Computed values

Crystal  Case  Method  Remark  Result
amorphous In-Ga-Zn-O (In:Ga:Zn = 1:1:2)  O atom (of a hydroxyl; neighbours Zn at 1.98 Å (which has 5 O), Zn at 2.05 Å (4 O), In at 2.33 Å (6 O); H at 1.002 Å; 1.0 Å from the defect) at interstitial H (charge +1; as a hydroxyl; nearest metals Zn at 2.2 Å, Zn at 2.4 Å, Zn at 2.5 Å, Ga at 2.5 Å and In at 2.7 Å), 1 eV broadening applied, energy calibrant: measured ZnO peak  r2SCAN with a full core hole  such values missed their lab check; a learned potential made the glass  onset energy of the oxygen K-edge NEXAFS spectrum at the 0.25 Mb level 533.67 eV; centre of gravity of the oxygen K-edge X-ray absorption spectrum over 528–548 eV 539.62 eV; O K-edge XAS peak position (1st of 2 peaks) 536.3 eV; O K-edge absorption peak energy (2nd of 2 peaks) 539.5 eV
amorphous In-Ga-Zn-O (In:Ga:Zn = 2:1:3)  O atom (neighbours Zn at 2.02 Å (which has 5 O), In at 2.10 Å (5 O), In at 2.23 Å (6 O)), defect-free quenched configuration #4, spectral broadening 1 eV, measured ZnO peak used as the energy calibration standard  r2SCAN with a full core hole  such values missed their lab check; a learned potential made the glass  onset energy of the oxygen K-edge NEXAFS spectrum at the 0.25 Mb level 531.09 eV; centre of gravity of the oxygen K-edge X-ray absorption spectrum over 528–548 eV 538.04 eV; O K-edge XAS peak position (1st of 3 peaks) 532.5 eV; O K-edge absorption peak energy (2nd of 3 peaks) 536.6 eV; E_peak (O K-edge absorption, peak 3 of 3) 538.9 eV
amorphous In-Ga-Zn-O (In:Ga:Zn = 2:1:2)  O atom (neighbours Ga at 1.93 Å (which has 3 O), In at 2.06 Å (5 O), In at 2.08 Å (4 O); 2.99 Å from the defect) at an O vacancy (charge 0; the missing O was bonded to 1 In, 1 Ga and 1 Zn; nearest metals Ga at 1.7 Å, Zn at 1.8 Å, Zn at 2.6 Å, In at 2.9 Å and Ga at 3.7 Å), 1 eV broadening applied, energy calibrant: measured ZnO peak  r2SCAN with half a core hole  such values missed their lab check; a learned potential made the glass  onset energy of the oxygen K-edge NEXAFS spectrum at the 0.25 Mb level 531.07 eV; centre of gravity of the oxygen K-edge X-ray absorption spectrum over 528–548 eV 538.36 eV; O K-edge XAS peak position (1st of 2 peaks) 535.9 eV; O K-edge absorption peak energy (2nd of 2 peaks) 538.7 eV
amorphous In-Ga-Zn-O (In:Ga:Zn = 2:3:1)  O atom (neighbours Zn at 1.92 Å (which has 4 O), Ga at 1.95 Å (4 O), In at 2.19 Å (5 O), In at 2.46 Å (6 O); 2.85 Å from the defect) at an O vacancy (charge 0; the missing O was bonded to 1 In and 2 Ga; nearest metals Ga at 1.6 Å, In at 1.7 Å, Ga at 2.2 Å, Zn at 2.9 Å and In at 3.1 Å), 1 eV broadening applied, energy calibrant: measured ZnO peak  r2SCAN with a full core hole  such values missed their lab check; a learned potential made the glass  onset energy of the oxygen K-edge NEXAFS spectrum at the 0.25 Mb level 532.02 eV; centre of gravity of the oxygen K-edge X-ray absorption spectrum over 528–548 eV 538.07 eV; O K-edge XAS peak position (1st of 3 peaks) 533.1 eV; O K-edge absorption peak energy (2nd of 3 peaks) 536.0 eV; E_peak (O K-edge absorption, peak 3 of 3) 538.7 eV
amorphous In-Ga-O with In:Ga = 1:5  O atom (neighbours Ga at 1.81 Å (which has 4 O), Ga at 1.92 Å (3 O), In at 2.12 Å (5 O); 2.17 Å from the defect) at an O vacancy (charge 0; the missing O was bonded to 4 Ga; nearest metals Ga at 1.3 Å, Ga at 1.6 Å, Ga at 2.3 Å, Ga at 2.3 Å and Ga at 3.4 Å), 1 eV broadening applied, energy calibrant: measured ZnO peak  r2SCAN with half a core hole  such values missed their lab check; a learned potential made the glass  onset energy of the oxygen K-edge NEXAFS spectrum at the 0.25 Mb level 531.71 eV; centre of gravity of the oxygen K-edge X-ray absorption spectrum over 528–548 eV 538.66 eV; O K-edge XAS peak position (1st of 2 peaks) 535.2 eV; O K-edge absorption peak energy (2nd of 2 peaks) 537.4 eV
amorphous In-Ga-Zn-O (In:Ga:Zn = 1:4:1)  random O atom, defectless  r2SCAN with half a core hole  such values missed their lab check; a learned potential made the glass  mean of 64 site-resolved O K-edge NEXAFS onsets (threshold of 0.25 Mb, spectra broadened by 1 eV and calibrated to the experimental peak of ZnO) 532.52 eV; photon energy at which the O K-edge absorption cross-section rises to 0.25 Mb (lowest of 64 sites, 1 eV broadening, calibrated on the experimental ZnO peak) 531.29 eV; onset energy E_onset of the O K absorption edge at 0.25 Mb (largest of 64 site values, 1 eV broadening, calibrated against the measured ZnO peak) 533.57 eV; 1σ spread in the O K-edge onset energy across 64 sites 0.47 eV; site-averaged oxygen K-edge X-ray absorption onset for the 12 atoms bound to 2 gallium and 1 zinc (taken at 0.25 Mb after 1 eV broadening and calibration to the experimental peak of ZnO) 532.68 eV; 14-site average of the K-shell photoabsorption threshold E_th of O in 3-fold Ga coordination (0.25 Mb crossing, 1 eV smearing, calibrated to the experimental ZnO peak position) 532.86 eV
amorphous In-Ga-Zn oxide (In:Ga:Zn = 10:1:1)  O atom (neighbours In at 2.06 Å (which has 5 O), In at 2.10 Å (5 O), In at 2.17 Å (5 O); 2.54 Å from the defect) at an O vacancy (charge 0; the missing O was bonded to 3 In and 1 Ga; nearest metals Ga at 1.5 Å, In at 2.2 Å, In at 2.2 Å, In at 2.8 Å and In at 3.6 Å), 1 eV broadening, energy scale calibrated to ZnO's measured peak  r2SCAN with a full core hole  such values missed their lab check; a learned potential made the glass; the structure isn't a minimum in HSE06; includes a lasting rearrangement of the glass  onset energy of the oxygen K-edge NEXAFS spectrum at the 0.25 Mb level 530.70 eV; centre of gravity of the oxygen K-edge X-ray absorption spectrum over 528–548 eV 537.99 eV; O K-edge XAS peak position (1st of 3 peaks) 532.2 eV; O K-edge absorption peak energy (2nd of 3 peaks) 535.7 eV; E_peak (O K-edge absorption, peak 3 of 3) 539.5 eV
InGaZnO4 (amorphous, quench rate = 270 K/ps)  O atom (neighbours Zn at 1.92 Å (which has 4 O), Zn at 2.08 Å (4 O), In at 2.16 Å (5 O), In at 2.28 Å (5 O); 3.24 Å from the defect) at an O vacancy (charge +2; the missing O was bonded to 1 In, 1 Ga and 1 Zn; nearest metals In at 2.6 Å, Zn at 2.7 Å, Zn at 2.8 Å, Ga at 2.9 Å and In at 3.1 Å), 1 eV broadening applied, energy calibrant: measured ZnO peak  LAK with a full core hole on r2SCAN geometries  such values missed their lab check; a learned potential made the glass; includes a lasting rearrangement of the glass  onset energy of the oxygen K-edge NEXAFS spectrum at the 0.25 Mb level 531.53 eV; centre of gravity of the oxygen K-edge X-ray absorption spectrum over 528–548 eV 538.30 eV; O K-edge XAS peak position (1st of 3 peaks) 534.0 eV; O K-edge absorption peak energy (2nd of 3 peaks) 537.6 eV; E_peak (O K-edge absorption, peak 3 of 3) 546.0 eV
amorphous In-Ga-Zn-O (In:Ga:Zn = 4:2:3)  O atom (neighbours Zn at 1.87 Å (which has 4 O), In at 2.04 Å (5 O), In at 2.12 Å (5 O)), defect-free quenched configuration #6, spectral broadening 1 eV, measured ZnO peak used as the energy calibration standard  r2SCAN with half a core hole  such values missed their lab check; a learned potential made the glass  onset energy of the oxygen K-edge NEXAFS spectrum at the 0.25 Mb level 531.21 eV; centre of gravity of the oxygen K-edge X-ray absorption spectrum over 528–548 eV 538.91 eV; O K-edge XAS peak position (1st of 3 peaks) 535.0 eV; O K-edge absorption peak energy (2nd of 3 peaks) 537.6 eV; E_peak (O K-edge absorption, peak 3 of 3) 545.0 eV
amorphous Ga-Zn-O with Ga:Zn = 1:5  O atom (neighbours Zn at 1.91 Å (which has 4 O), Zn at 1.95 Å (4 O), Zn at 2.00 Å (4 O), Ga at 2.08 Å (5 O)), defect-free quenched configuration #1, spectral broadening 1 eV, measured ZnO peak used as the energy calibration standard  r2SCAN with half a core hole  such values missed their lab check; a learned potential made the glass  onset energy of the oxygen K-edge NEXAFS spectrum at the 0.25 Mb level 532.14 eV; centre of gravity of the oxygen K-edge X-ray absorption spectrum over 528–548 eV 538.99 eV; O K-edge XAS peak position (1st of 2 peaks) 535.1 eV; O K-edge absorption peak energy (2nd of 2 peaks) 537.6 eV
amorphous Ga-Zn-O with Ga:Zn = 1:1  O atom (neighbours Ga at 1.81 Å (which has 4 O), Zn at 1.88 Å (4 O), Zn at 1.96 Å (4 O)), defect-free quenched configuration #5, spectral broadening 1 eV, measured ZnO peak used as the energy calibration standard  LAK with a full core hole on r2SCAN geometries  such values missed their lab check; a learned potential made the glass  onset energy of the oxygen K-edge NEXAFS spectrum at the 0.25 Mb level 532.31 eV; centre of gravity of the oxygen K-edge X-ray absorption spectrum over 528–548 eV 538.64 eV; photon energy at the only peak of the oxygen K-edge X-ray absorption spectrum 536.8 eV
amorphous Ga-Zn-O with Ga:Zn = 5:1  O atom (of a hydroxyl; neighbours Ga at 1.84 Å (which has 4 O), Ga at 1.89 Å (5 O); H at 1.044 Å; 1.04 Å from the defect) at interstitial H (charge +1; as a hydroxyl; nearest metals Ga at 2.3 Å, Ga at 2.4 Å, Zn at 2.4 Å, Ga at 2.7 Å and Ga at 2.8 Å), 1 eV broadening applied, energy calibrant: measured ZnO peak  LAK with a full core hole on r2SCAN geometries  such values missed their lab check; a learned potential made the glass  onset energy of the oxygen K-edge NEXAFS spectrum at the 0.25 Mb level 534.30 eV; centre of gravity of the oxygen K-edge X-ray absorption spectrum over 528–548 eV 540.05 eV; O K-edge XAS peak position (1st of 2 peaks) 538.7 eV; O K-edge absorption peak energy (2nd of 2 peaks) 541.2 eV
amorphous In-Zn oxide (In:Zn = 1:5)  O atom (neighbours Zn at 1.97 Å (which has 4 O), Zn at 2.01 Å (4 O), In at 2.11 Å (5 O), In at 2.22 Å (5 O)), defect-free, quenched sample 3, 1 eV broadening, energy scale calibrated to ZnO's measured peak  r2SCAN with half a core hole  such values missed their lab check; a learned potential made the glass  onset energy of the oxygen K-edge NEXAFS spectrum at the 0.25 Mb level 531.31 eV; centre of gravity of the oxygen K-edge X-ray absorption spectrum over 528–548 eV 538.80 eV; O K-edge XAS peak position (1st of 3 peaks) 535.3 eV; O K-edge absorption peak energy (2nd of 3 peaks) 538.4 eV; E_peak (O K-edge absorption, peak 3 of 3) 543.8 eV
amorphous In-Zn-O with In:Zn = 5:1  O atom (neighbours In at 2.09 Å (which has 5 O), In at 2.09 Å (6 O), In at 2.11 Å (6 O)), defect-free quenched configuration #6, spectral broadening 1 eV, measured ZnO peak used as the energy calibration standard  r2SCAN with half a core hole  such values missed their lab check; a learned potential made the glass  onset energy of the oxygen K-edge NEXAFS spectrum at the 0.25 Mb level 531.32 eV; centre of gravity of the oxygen K-edge X-ray absorption spectrum over 528–548 eV 538.54 eV; O K-edge XAS peak position (1st of 3 peaks) 533.4 eV; O K-edge absorption peak energy (2nd of 3 peaks) 537.7 eV; E_peak (O K-edge absorption, peak 3 of 3) 540.6 eV
amorphous In-Zn-O with In:Zn = 1:3  O atom (of those within 4 Å) whose 1s level changes most at an O vacancy (charge 0)  LAK with a full core hole on r2SCAN geometries  such values missed their lab check; a learned potential made the glass; most sites may ionize in a larger cell; some sites aren't minima in HSE06; some sites include a lasting rearrangement of the glass  site-averaged oxygen K-edge X-ray absorption onset for the 11 atoms bound to 1 indium and 3 zinc (taken at 0.25 Mb after 1 eV broadening and calibration to the experimental peak of ZnO) 531.45 eV; 7-site average of the K-shell photoabsorption threshold E_th of O in 4-fold Zn coordination (0.25 Mb crossing, 1 eV smearing, calibrated to the experimental ZnO peak position) 531.85 eV; center of gravity of the O K-edge absorption from 528 to 548 eV (mean of 27 sites, 1 eV broadening, energy scale calibrated to the measured ZnO peak) 538.46 eV; centroid energy E_c of the O K-edge X-ray absorption spectrum (integration window 528–548 eV, 1 eV broadening, measured ZnO peak as energy calibrant, smallest value for 27 sites) 537.86 eV; highest O K-edge XAS centroid among 27 sites (528–548 eV window, 1 eV broadening, aligned to the experimental peak of ZnO) 539.03 eV; O K-edge NEXAFS centroid variability between sites (1 SD, n = 27) 0.29 eV
amorphous In-Ga-Zn-O (In:Ga:Zn = 2:1:1)  hydroxyl's O at interstitial H (charge +1)  LAK with a full core hole on r2SCAN geometries  such values missed their lab check; a learned potential made the glass; some sites aren't minima in HSE06; some sites include a lasting rearrangement of the glass  mean of 33 site-resolved O K-edge NEXAFS onsets (threshold of 0.25 Mb, spectra broadened by 1 eV and calibrated to the experimental peak of ZnO) 533.51 eV; photon energy at which the O K-edge absorption cross-section rises to 0.25 Mb (lowest of 33 sites, 1 eV broadening, calibrated on the experimental ZnO peak) 532.74 eV; onset energy E_onset of the O K absorption edge at 0.25 Mb (largest of 33 site values, 1 eV broadening, calibrated against the measured ZnO peak) 534.51 eV; 1σ spread in the O K-edge onset energy across 33 sites 0.45 eV; site-averaged oxygen K-edge X-ray absorption onset for the 7 atoms bound to 2 indium and 1 zinc (taken at 0.25 Mb after 1 eV broadening and calibration to the experimental peak of ZnO) 533.18 eV; 8-site average of the K-shell photoabsorption threshold E_th of O in 3-fold In coordination (0.25 Mb crossing, 1 eV smearing, calibrated to the experimental ZnO peak position) 533.27 eV